Calculated properties

reactant complex of the gas-phase protolysis MoH2(EtCp)2 + HI → MoH(EtCp)2I + H2, singlet | ωB97X-D3(BJ) | molybdenum–hydrogen distance for the bond that the reaction cleaves 1.68 Å | MBO(Mo–H) for the bond broken during the reaction 0.79 | hydrogen–iodine distance for the bond that the reaction cleaves 1.67 Å | MBO(H–I) for the bond broken during the reaction 0.83 | separation of the molybdenum and iodine atoms between which the reaction forms a bond 4.21 Å | Mayer bond index of the Mo-I bond that the reaction creates 0.06
monoclinic HfO2, substitutional Se on the O site (Se_O), charge -1, spin 1/2, on the O site with 3 Hf at a mean 2.08 Å, about C1 symmetry, nucleus: Hf with 6 O at 2.13 to 2.25 Å and 1 Se at 2.47 Å, with the most spin | DD-PBE0 on HSE06 geometries (remark: hardly checked against measurements for such a metal; the orbital term is left out, and may be large; the isotropic part lacks core polarization) | isotropic hyperfine coupling constant of ¹⁷⁷Hf -23.5 MHz | dipolar ¹⁷⁷Hf hyperfine coupling constant T (A∥ = a_iso + 2T) -6.67 MHz
Hf2Si2O5N2 (amorphous), reaction Si-N + HCl → Si-Cl + H-N of one molecule with one Si-N bond, at one 1.78 Å bond picked for a low product and as typical, with the attacked Si bonded to 3 O and 1 N, and the leaving N to 3 Si at angles of 116° and 120° to the bond | r2SCAN+rVV10 (remark: this method missed its lab check on reaction energies; a learned potential made the glass; the search is unsure in glasses with a metal; the molecule falls apart with no barrier) | reaction Gibbs energy at 25 °C and 1 bar partial pressure of each gas -0.55 eV | reaction Gibbs energy at 400 °C and 1 bar partial pressure of each gas 0.07 eV | reaction Gibbs energy at 900 °C and 1 bar partial pressure of each gas 0.86 eV
a-Ga2O3, Ga atom (bonded to 4 O; 3.90 Å from the defect) at an O vacancy holding one H (charge +1; as H on metal; the missing O was bonded to 3 Ga; nearest metals Ga at 2.0 Å, Ga at 2.0 Å, Ga at 2.2 Å, Ga at 3.1 Å and Ga at 3.3 Å) | r2SCAN (remark: such values missed their lab check; a learned potential made the glass) | C_Q(⁷¹Ga) -19.8 MHz | η (EFG) 0.28
O1 Zn1, complex formed by substitutional Ag on the Zn site and substitutional Al on the Zn site (Ag_Zn–Al_Zn), charge +1, C1 symmetry, local vibrational mode: the 8th highest of 8, in a phonon gap | r2SCAN (remark: its lab check passed, but had no case like this) | ¹⁶O → ¹⁸O isotope shift of the harmonic frequency for an O atom 1.75 Å from the defect Al atom -5.7 cm-1
cubic Mg1 Se8 Zn7 in F-43m, substitutional Na on the Mg site (Na_Mg), an ordered alloy, in the growth that favours it most, with chemical potentials relative to the elements of -1.96 eV for Na and -2.9 eV for Mg | r2SCAN with HSE06 band edges (remark: not checked against measurements) | defect formation energy at the valence band maximum (q = +1) 1.86 eV | defect formation energy at the valence band maximum (q = 0) 1.38 eV | defect formation energy at the valence band maximum (q = -1) 1.92 eV | formation energy with the Fermi level at midgap 0.68 eV
gas-phase protolysis Mo(N(CH3)2)4 + CH3CH(CH3)OH → Mo(CH3CH(CH3)O)(N(CH3)2)3 + HN(CH3)2 | transition-state theory with Eckart tunneling on ωB97M-V//ωB97X-D3(BJ) (remark: this method missed its lab check on rates) | log10 rate constant (cm3 molecule-1 s-1, 100 °C, high-P limit) -17.5 | log10 rate constant (cm3 molecule-1 s-1, 200 °C, high-P limit) -17.1 | log10 rate constant (cm3 molecule-1 s-1, 300 °C, high-P limit) -16.9 | log10 rate constant (cm3 molecule-1 s-1, 400 °C, high-P limit) -16.7
polar Pca2_1 Hf0.5Zr0.5O2(001) slab between two RuAl(110) electrodes held at the same potential, 8 cation planes thick, ordered alloy, CsCl-type RuAl strained to fit the film, abrupt single-domain model, polarization counted from cubic fluorite, with 1 O added for each outermost cation at its top interface, polarized toward the top interface, at the interface that the polarization points toward | r2SCAN+rVV10 (remark: not checked against measurements; the film reconstructed here) | number of contacts per unit area between film Zr and electrode Al atoms 6.3 per nm² | shortest contact distance between film Zr and electrode Al atoms 2.96 Å | mean contact distance between the film's zirconium and the electrode's aluminum atoms 3.20 Å | number of contacts per unit area between film Hf and electrode Ru atoms 3.8 per nm² | shortest contact distance between film Hf and electrode Ru atoms 3.01 Å | mean contact distance between the film's hafnium and the electrode's ruthenium atoms 3.20 Å
Ga dangling bond back-bonded to three N atoms near the interface of SiO2 on the polar faces of Al0.25Ga0.75N, 0.6 Å into the Al0.25Ga0.75N from interface 1, the metal face, (0001), of Al0.25Ga0.75N against SiO2, total charge 0, reaction: among the atoms of Ga• + HF, a step that breaks F-H and forms Al-F and O-H | LC-ωPBE (remark: one path at one site in one model; an end point may not be fully relaxed; the path dips below its end; not checked against measurements) | final-state energy relative to the isolated neutral dangling bond and gas-phase HF -1.61 eV
HfS2 in P-3m1, 1T polytype, in tension along [10-10], other stresses relaxed | rev-vdW-DF2 (remark: the same calculation in r2SCAN+rVV10 missed its lab check; in r2SCAN+rVV10 an instability sets in before the peak) | ideal tensile strength (first maximum of the true stress) 17.1 GPa
bare a-Al2O3, surface O atom (bonded to 2 Al, and to C of the adsorbate; 0.1 Å above the adsorbate-free surface's top heavy atom) beside intact adsorbed acetylacetone (enol), coverage 0.90 per nm² | PBEsol ΔSCF on r2SCAN+rVV10 geometries (remark: one small patch, and a learned potential made the glass; at best metastable, as a reacted form is lower) | O 1s binding energy (referenced to the vacuum level of the adsorbate-free surface, calibrated to one measured line) 538.18 eV | oxygen 1s core-electron binding energy shift (ΔCEBE) from the same level in the substrate 1.29 eV
added iridium atom in borosilicate glass with B:Si = 4:15, charge 0, mean over cells | HSE06 on r2SCAN geometries (remark: not checked against measurements; the glass is a bond-switching model) | activation barrier for moving 10 Å from the ground-state site 1.86 eV
4H-SiC in P6_3mc, substitutional Ta on the C site (Ta_C), 4H polytype, quasi-cubic (k) C site, charge +2, 1 unpaired electron, Ta relaxed off the site, no free-carrier scattering, 1e20 defects/cm³, averaged over directions | HSE06 (partly with r2SCAN force constants) + T-matrix and Boltzmann transport (remark: the same calculation in r2SCAN missed its lab check on dopants that give free carriers; leaves out scattering by the defect's spin or reorientation; from a small supercell, whose images affect the defect strongly) | lattice thermal conductivity at 300 K with defect scattering from the mass difference only 139 W/m·K
cubic C in Fd-3m, Sn-vacancy complex (Sn_C–Vac_C), charge -1, spin 1/2, about C2h symmetry, nucleus: C with 4 C at 1.52 to 1.55 Å, 2.41 Å from the atom with the most spin, mean of 4 alike | DD-PBE0 on HSE06 geometries | ¹³C Fermi contact term a 6.80 MHz | anisotropic ¹³C HFC A_aniso (A∥ = A_iso + 2A_aniso) 1.63 MHz | local spin population from Voronoi analysis 0.011 electrons
zinc-blende GaAs in F-43m, Ga on As's site next to N on As's site, charge -1, spin 1/2, about C1 symmetry, nucleus: Ga with 1 N at 2.07 Å, 1 Ga at 2.43 Å and 2 As at 2.56 to 2.59 Å, 2.43 Å from the atom with the most spin | r2SCAN on HSE06 geometries | local spin population from Voronoi analysis 0.030 electrons
C-type Y2O3, complex formed by substitutional Hf on the Y site and an Y vacancy defect (Hf_Y–Vac_Y), charge -1, spin 1/2, on the Y site with 6 O at a mean 2.28 Å and the Y site with 6 O at a mean 2.28 Å, about C1 symmetry, nucleus: Y with 6 O at 2.21 to 2.37 Å, 2.28 Å from the atom with the most spin | HSE06 (remark: this charge is never the stable one; the isotropic part lacks core polarization) | ⁸⁹Y isotropic hyperfine coupling constant 7.61 MHz | A_dip(⁸⁹Y) (A∥ = A_iso + 2A_dip) -0.16 MHz
SiCl4* → SiCl3* + Cl* on Ni(111) | harmonic transition-state theory on r2SCAN+rVV10//rev-vdW-DF2 (remark: the same calculation in rev-vdW-DF2 missed its lab check on barriers) | log10 of the rate constant of the forward reaction in s⁻¹ at 200 °C 9.1 | log10 of the rate constant of the forward reaction in s⁻¹ at 300 °C 9.6 | log10 of the rate constant of the forward reaction in s⁻¹ at 400 °C 10.1 | log10 of the reverse rate coefficient in s⁻¹ per surface site at 300 °C, for unit coverages of the reacting species -7.0 | log10 of the reaction probability per gas-surface collision at 300 °C -1.4
regular near-interface Si-N bond for nitrided SiO2 on polar-face 4H-SiC, 1.6 Å into the amorphous SiO2 from interface 1, the Si face, (0001), of 4H-SiC against nitrided SiO2, total charge 0, reaction: Si-N + H2O → Si-OH + H-N | HISS (remark: one path at one site in one model; may include a change elsewhere in the stack; not checked against measurements) | forward activation energy 1.38 eV | backward barrier 1.10 eV | reaction energy 0.28 eV
K atom inserted into amorphous Sc2O3, charge +1, Fermi level at mid-gap, mean over cells' lowest sites | DD-PBE0 on r2SCAN geometries (remark: not checked against measurements; a learned potential made the glass) | solution energy relative to a free K atom -1.44 eV
reaction 3 HfCl4(g) + 9/2 N2H4(g) → Hf3N4(s) + 3/2 N2(g) + 12 HCl(g) + 2 NH3(g) | RPBE//rev-vdW-DF2 (remark: this method missed its lab check, putting depositions too far uphill) | electronic energy change of the reaction, ΔE 4.09 eV | ΔG_rxn (200 °C, each gas at 1 bar) -1.94 eV | ΔG_rxn (300 °C, each gas at 1 bar) -2.89 eV | ΔG_rxn (400 °C, each gas at 1 bar) -3.86 eV
Ir(100) with adsorbed CH2CHC | rev-vdW-DF2 (remark: this method missed its lab check) | reaction energy of formation from gaseous CH4 and gaseous H2 2.14 eV
wurtzite GaN in P63mc, Sc on Ga's site next to a vacancy of Ga, charge -1, spin 1, about Cs symmetry, nucleus: Ga with 4 N at 1.92 to 1.96 Å, 1.92 Å from the atom with the most spin, mean of 2 alike | DD-PBE0 on HSE06 geometries | ⁶⁹Ga quadrupole coupling constant 13.1 MHz | local spin population from Voronoi analysis -0.005 electrons
amorphous In-Ga mixed oxide with a molar In-to-Ga ratio of 1:1, O atom (bonded to 1 In and 2 Ga; 2.82 Å from the defect) at interstitial H (charge +1; as a hydroxyl; nearest metals Ga at 2.3 Å, Ga at 2.4 Å, Ga at 2.7 Å, Ga at 2.8 Å and In at 2.9 Å) | r2SCAN (remark: not checked against measurements; a learned potential made the glass; without the cell's charged background, about 0.2 eV higher per unit of positive charge; with the core hole its sign may differ) | O 1s binding energy shift without final-state effects, relative to the O average in the defect-free film 0.67 eV | O 1s binding energy shift without final-state effects, relative to the same atom in the absence of the defect 0.23 eV
gaseous TaCl4(OAc), name: (acetato)tetrachlorotantalum | G0W0@ωB97X-D3(BJ)//ωB97X-D3(BJ) (remark: not checked against measurements) | binding energy of occupied level 13 counted down from the HOMO, degenerate levels counted once 14.2 eV | binding energy of occupied level 14 counted down from the HOMO, degenerate levels counted once 14.7 eV | binding energy of occupied level 15 counted down from the HOMO, degenerate levels counted once 15.1 eV | binding energy of occupied level 16 counted down from the HOMO, degenerate levels counted once 15.5 eV | binding energy of occupied level 17 counted down from the HOMO, degenerate levels counted once 17.2 eV | binding energy of occupied level 18 counted down from the HOMO, degenerate levels counted once 17.5 eV